Relaxed structures from a DFT study of the aqueous cleavage of the In-N bond of In(OH)F(H2O)-NHIn(OH)2(H2O) (a cluster model of InN) by H3PO4; 3 further explicit waters

They can include metastable forms and fragments. Learned potentials proposed many of the starting structures.

The reactants' complex (1 F, 17 H, 2 In, 1 N, 12 O and 1 P atoms, singlet), relaxed in B3LYP-D4 in a continuum of water:
34
pbc="F F F"
O -2.557 -2.719 -1.883
In -1.241 -1.499 -0.895
O -1.52 0.658 -1.003
O -2.563 -1.455 0.916
N 0.551 -1.714 0.288
In 2.168 -0.309 -0.083
O 2.06 -0.177 -2.205
O 1.466 1.769 0.045
F 4.098 -1.001 -0.123
O -1.537 2.292 3.625
P -0.811 1.145 2.716
O -1.637 -0.127 2.848
O -0.786 1.674 1.273
O 0.576 1.058 3.328
O 0.413 1.859 -2.485
O -0.023 -1.538 -2.792
O 2.575 0.102 2.075
H -3.297 -2.931 -1.294
H -1.311 1.048 -0.09
H -3.456 -1.129 0.724
H -2.196 -0.88 1.692
H 0.289 -1.649 1.277
H 2.901 -0.386 -2.637
H -0.894 1.104 -1.632
H 1.173 2.066 -0.847
H 0.609 1.786 0.601
H 0.922 -2.661 0.161
H 0.399 2.419 -3.274
H 1.098 1.149 -2.625
H -2.466 2.432 3.38
H 0.847 -1.016 -2.663
H -0.478 -1.148 -3.555
H 2.871 -0.688 2.555
H 1.757 0.468 2.582

The products' complex (1 F, 17 H, 2 In, 1 N, 12 O and 1 P atoms, singlet), relaxed in B3LYP-D4 in a continuum of water:
34
pbc="F F F"
O 3.941 0.462 -2.439
In 2.108 0.268 -1.538
O 1.851 -1.88 -2.318
O 1.988 -0.733 0.427
N 2.204 2.24 -0.446
In -1.131 0.41 1.552
O -1.172 1.628 -0.301
O -3.293 0.028 1.056
F -1.427 -0.536 3.37
O -0.711 -2.112 -1.972
P -1.372 -2.212 -0.613
O -2.853 -1.879 -0.596
O -1.176 -3.772 -0.204
O -0.61 -1.405 0.474
O 0.856 1.048 1.881
O 0.166 0.638 -2.208
O -1.989 2.341 2.488
H 4.116 -0.314 -2.991
H 0.877 -2.108 -2.161
H 1.15 -1.265 0.38
H 1.703 -0.025 1.108
H 3.16 2.554 -0.263
H -2.074 1.77 -0.629
H 2.373 -2.533 -1.825
H -3.8 -0.283 1.824
H -3.248 -0.754 0.401
H 1.729 2.986 -0.96
H -1.569 -3.995 0.655
H 1.056 1.088 2.828
H 1.725 2.119 0.462
H -0.629 1.227 -1.096
H -0.272 -0.23 -2.321
H -1.309 3.027 2.603
H -2.367 2.205 3.373

An intermediate (1 F, 17 H, 2 In, 1 N, 12 O and 1 P atoms, singlet), relaxed in B3LYP-D4 in a continuum of water:
34
pbc="F F F"
O 3.619 0.586 -2.381
In 1.8 0.415 -1.413
O 0.694 -1.071 -2.625
O 2.613 -1.542 -0.479
N 1.613 1.217 0.596
In -0.441 1.286 1.331
O -1.108 2.543 -0.4
O 0.088 -0.113 3.066
F -0.324 2.896 2.621
O -1.812 -0.934 -2.132
P -2.11 -0.939 -0.649
O -3.33 -0.15 -0.214
O -2.348 -2.509 -0.303
O -0.864 -0.526 0.182
O 0.801 -2.16 1.399
O 0.514 1.901 -2.228
O -2.602 1.106 1.921
H 3.608 1.371 -2.949
H -0.318 -1.04 -2.452
H 2.027 -1.856 0.264
H 0.092 -1.707 0.864
H 2.189 0.666 1.239
H -2.019 2.325 -0.653
H 0.973 -1.985 -2.459
H 0.381 -0.979 2.685
H -0.666 -0.315 3.644
H 2.009 2.161 0.608
H -2.61 -2.661 0.62
H 3.492 -1.409 -0.087
H 0.524 -3.083 1.501
H -0.507 2.297 -1.218
H 0.1 1.596 -3.049
H -3.036 0.649 1.123
H -3.041 1.965 2.03

An intermediate (1 F, 17 H, 2 In, 1 N, 12 O and 1 P atoms, singlet), relaxed in B3LYP-D4 in a continuum of water:
34
pbc="F F F"
O 2.406 -2.633 2.962
In 1.459 -1.352 1.692
O 1.333 -2.718 -0.129
O 2.782 -0.193 0.371
N -0.578 -0.789 1.361
In -0.932 0.288 -0.547
O -3.138 -0.272 -0.467
O -0.314 -1.442 -1.636
F -1.456 1.339 -2.286
O 1.247 2.663 1.807
P 0.486 2.565 0.51
O -1.013 2.201 0.638
O 0.617 3.981 -0.21
O 1.033 1.465 -0.458
O 1.866 0.432 3.028
O -0.735 3.855 -2.482
O -2.721 -2.651 -1.594
H 2.375 -3.53 2.596
H 0.956 -3.59 0.071
H 2.176 0.529 -0.026
H 3.118 -0.716 -0.375
H -1.156 -1.634 1.371
H -3.479 -0.354 0.439
H 0.695 -2.27 -0.797
H 0.017 -1.22 -2.519
H -3.183 -1.191 -0.865
H -1.015 2.901 -2.463
H -3.091 -2.779 -2.481
H 1.612 1.305 2.58
H 1.369 0.4 3.861
H 0.128 4.001 -1.092
H -0.166 3.94 -3.262
H -0.908 -0.209 2.138
H -1.79 -2.323 -1.736

An intermediate (1 F, 17 H, 2 In, 1 N, 12 O and 1 P atoms, singlet), relaxed in B3LYP-D4 in a continuum of water:
34
pbc="F F F"
O 2.305 -2.725 2.347
In 0.843 -1.594 1.432
O 0.513 -2.99 -0.352
O 2.345 -0.647 0.024
N -1.012 -0.638 0.878
In -1.088 0.353 -1.083
O -3.387 0.287 -1.016
O -0.681 -1.478 -2.049
F -1.471 1.411 -2.857
O 1.265 2.493 1.305
P 0.549 2.479 -0.021
O -0.986 2.335 0.049
O 0.912 3.846 -0.76
O 0.978 1.296 -0.95
O 1.253 0.263 2.718
O -0.418 3.817 -3.06
O -0.468 -2.759 3.014
H 3.159 -2.518 1.94
H -0.068 -3.742 -0.157
H 1.894 0.152 -0.405
H 2.589 -1.243 -0.702
H -1.74 -1.359 0.903
H -3.804 0.996 -1.535
H 0.046 -2.445 -1.091
H -0.266 -1.359 -2.916
H -3.77 0.355 -0.125
H -0.816 2.907 -3.035
H -0.041 -3.569 3.338
H 2.115 0.21 3.159
H 1.267 1.119 2.182
H 0.452 3.909 -1.653
H 0.154 3.826 -3.842
H -1.269 0.041 1.599
H -1.353 -3.03 2.719

The products' complex (1 F, 17 H, 2 In, 1 N, 12 O and 1 P atoms, singlet), relaxed in B3LYP-D4 in a continuum of water:
34
pbc="F F F"
O 3.799 0.513 -2.671
In 2.195 0.48 -1.365
O 1.836 -1.701 -2.042
O 2.446 -0.258 0.588
N 2.37 2.595 -0.517
In -1.341 0.505 1.507
O -1.009 1.939 -0.114
O -3.466 0.263 0.825
F -1.956 1.941 2.843
O -0.77 -1.758 -2.107
P -1.507 -1.942 -0.794
O -2.99 -1.617 -0.844
O -1.325 -3.523 -0.47
O -0.805 -1.203 0.372
O 0.746 0.771 2.117
O 0.251 0.945 -2.019
O -1.656 -0.976 3.221
H 4.241 1.374 -2.625
H 2.183 -1.87 -2.932
H 2.358 -1.223 0.596
H 1.457 0.306 1.496
H 3.274 2.767 -0.071
H -1.832 2.321 -0.456
H 0.835 -1.824 -2.099
H -4.065 -0.021 1.535
H -3.416 -0.506 0.154
H 2.245 3.313 -1.237
H -1.764 -3.798 0.352
H 0.928 0.485 3.025
H 1.646 2.748 0.191
H -0.49 1.522 -0.946
H -0.213 0.103 -2.203
H -2.426 -0.787 3.785
H -1.78 -1.886 2.903

The reactants' complex (1 F, 17 H, 2 In, 1 N, 12 O and 1 P atoms, singlet), relaxed in B3LYP-D4 in a continuum of water:
34
pbc="F F F"
O -2.759 -2.493 -2.238
In -1.59 -1.235 -1.121
O -2.272 0.845 -0.976
O -2.894 -1.467 0.737
N 0.16 -1.508 0.082
In 2.003 -0.376 -0.359
O 1.891 -0.312 -2.479
O 1.032 1.658 -0.374
F 3.278 -2.007 -0.16
O -1.956 2.022 3.464
P -0.997 1.141 2.483
O -1.106 1.773 1.082
O 0.424 1.243 3.018
O -1.592 -0.253 2.562
O 3.955 0.883 -0.598
O -0.551 -0.597 -2.993
O 2.38 0.144 1.789
H -3.39 -2.948 -1.66
H -1.874 1.249 -0.117
H -3.782 -1.095 0.623
H -2.448 -0.941 1.493
H -0.126 -1.316 1.049
H 2.427 -1.018 -2.868
H -1.951 1.394 -1.71
H 0.752 1.909 -1.268
H 0.204 1.725 0.209
H 0.411 -2.501 0.061
H 3.949 1.416 -1.41
H 4.085 1.518 0.126
H -1.683 2.952 3.524
H -0.677 -1.234 -3.714
H 0.483 -0.505 -2.842
H 2.632 -0.636 2.309
H 1.582 0.569 2.275
